β-Si3N4(0001) with 6.0 NH2 and 6.0 NH per nm², O atom (in C5CrO5; bonded to C; 2.4 Å above the adsorbate-free surface's top heavy atom; one of 4 alike) of the adsorbed product of the step Cr(CO)6 → Cr(CO)5* + CO, coverage 0.67 per nm²
functional: r²SCAN ΔSCF on r²SCAN+rVV10 geometries
remark: its lab check passed, but had no case like this; the product may have lower forms; less sure, as electrons probably drifted into a level that the hole pulls down
EB(O 1s) (adsorbate-free surface E_vac = 0, calibrated to one experimental line): 537.28 eV

initial complex of Al(CH3)2Cl with SiH2I2 on the gas-phase ligand-exchange pathway to Al(CH3)ClI + SiH2ICH3, S = 0
functional: PW6B95-D3(BJ)//ωB97X-D3(BJ)
remark: not checked against measurements
relative enthalpy ΔH at 298 K (isolated reactants taken as zero): -35.7 kJ/mol

Si2CN4 [Aea2], P_i center
functional: r²SCAN with HSE06 band edges
remark: a lower state may be missing; an unsure finite-size correction; a charge may not be stable; the host's gap may be too narrow
E(3+/2+) - E_VBM: 0.80 eV
E_CBM - E(3+/2+): 4.98 eV
E(2+/1+) - E_VBM: 0.88 eV
E_CBM - E(2+/1+): 4.90 eV

bixbyite In2O3, As_O center, relaxed off-site As, interstitial–vacancy-like configuration, defect charge +3
functional: HSE06 (partly with r²SCAN force constants) + T-matrix
remark: not checked against measurements; the defect's scattering is probably a little low; a charged defect's resonance can depend on the cell's size
lowest resonance frequency in phonon scattering from the phase shifts, including broad resonances: 1.7 THz

CoSi2 [Fm-3m], argon trapped by the cobalt vacancy, Ar adjacent to 8 Si, incl. Co vacancy formation, μ_Ar from Ar(g), μ_Co from pure Co
functional: RPBE on rescaled r²SCAN geometries
remark: not checked against measurements
E_sol (no ZPE): 8.14 eV
solution energy including r2SCAN zero-point energy: 8.18 eV

amorphous Ga-Zn oxide (Ga:Zn = 2:1), O atom (bonded to 3 Ga; 2.65 Å from the defect) at an O vacancy (charge 0; the missing O was bonded to 2 Ga and 1 Zn; nearest metals Zn at 1.6 Å, Ga at 1.7 Å, Ga at 2.4 Å, Ga at 3.1 Å and Ga at 3.2 Å)
functional: r2SCAN
remark: such values missed their lab check; a learned potential made the glass
¹⁷O quadrupolar coupling constant C_Q: 6.78 MHz
asymmetry ηQ of the quadrupole coupling tensor: 0.25

boundary diffusion of Si in hcp Ru along the (11-24)[1-100] symmetric tilt boundary
functional: r2SCAN
remark: this method missed its lab check
vacancy-mediated migration barrier of substitutional Si on Ru sites along [1-100], as an Si–vacancy pair: 2.06 eV
vacancy-mediated migration barrier of substitutional Si on Ru sites along [22-4-3], as an Si–vacancy pair: 1.48 eV
Si interstitial(cy) migration barrier along [1-100]: 2.69 eV
Si interstitial(cy) migration barrier along [22-4-3]: 2.22 eV

Si(110) surface with each topmost Si atom bonded to one H atom, etch step (*Si)(*SiH)2Si• + SF4(g) → (*Si)(*SiH)2SiF + SF3(g) (the dangling bond taking F from SF4), cell area 1.25 nm²
functional: transition-state theory on r²SCAN+rVV10
remark: this method missed its lab check on barriers; semilocal DFT tends to lower or remove radicals' barriers
log10 of the elementary-step rate per free surface site in s⁻¹ from the gas at p = 1 Torr and T = 25 °C: 2.4
log10 of the elementary-step rate per free surface site in s⁻¹ from the gas at p = 1 Torr and T = 250 °C: 2.1
log10 of the elementary-step rate per free surface site in s⁻¹ from the gas at p = 1 Torr and T = 600 °C: 2.2
log₁₀ of the surface reaction rate constant k (s⁻¹) from the adsorbed state at 25 °C: 6.2
log₁₀ of the surface reaction rate constant k (s⁻¹) from the adsorbed state at 250 °C: 9.1
log₁₀ of the surface reaction rate constant k (s⁻¹) from the adsorbed state at 600 °C: 10.7